Simulation summary

## FePt6Ni in P4/mmm, +4.5% biaxial strain in the (001) plane
optB88-vdW results
near-Fermi-level density of states (DOS, window half-width ≈ 0.4 eV): 1.307 states/eV per atom
spin polarization around the Fermi energy: -14.68 %
largest atomic spin magnetic moment: 3.253 Bohr magnetons

## Zr2VAl3 in R-3m, spins alternating (10-11) planes
DFT (PBEsol) results
near-Fermi-level density of states (DOS, window half-width ≈ 0.4 eV): 0.906 states/eV per atom
largest atomic spin magnetic moment: 0.000 Bohr magnetons
energy difference E − E_FM (reference initialized as FM): -0.65 meV per V atom

## CdHgSe2 in P4/mmm
hybrid DFT (HSE06) results
near-Fermi-level density of states (DOS, window half-width ≈ 0.4 eV): 0.279 states/eV per atom

## Pd8Mg6SbAs in P2/m, no. 10, (001)-plane biaxial strain: -0.5%
DFT (PBEsol) results
near-Fermi-level density of states (DOS, window half-width ≈ 0.4 eV): 0.341 states/eV per atom
strain-induced change in total energy: 0.568 meV per atom
mean in-plane normal stress in the tension-positive convention: -1.134 GPa

## Cr2NiCu in P4/mmm
HSE03 results
near-Fermi-level density of states (DOS, window half-width ≈ 0.4 eV): 0.722 states/eV per atom
spin polarization around the Fermi energy: -1.51 %
largest atomic spin magnetic moment: 3.168 Bohr magnetons

## Zn2CoFeV8 in I4/mmm, no. 139
DFT (r2SCAN) results
remark: doubtful
near-Fermi-level density of states (DOS, window half-width ≈ 0.4 eV): 0.927 states/eV per atom
spin polarization around the Fermi energy: 15.23 %
Voigt–Reuss–Hill shear modulus: 68.39 GPa
VRH Young's modulus: 179.1 GPa
elastic stiffness c11: 256.0 GPa
elastic stiffness c12: 105.9 GPa

## InSnAu2Co in P3m1, no. 156, (10-10)-layered antiferromagnetic order
DFT (PBEsol) results
near-Fermi-level density of states (DOS, window half-width ≈ 0.4 eV): 0.721 states/eV per atom
largest atomic spin magnetic moment: 0.748 Bohr magnetons
total energy with respect to the ferromagnetically initialised solution: 3.31 meV per Co atom

## Sn2TiTaSe8 in C2/m, no. 12
DFT-LDA results
near-Fermi-level density of states (DOS, window half-width ≈ 0.4 eV): 0.435 states/eV per atom